Calculated properties

Mg4Rh3P [Im-3m], element: Rh by r²SCAN, with a core hole → mean Rh 3d5/2 core-level binding energy from core-hole calculations 306.29 eV, range of Rh 3d5/2 core-level binding energies across sites 0.00 eV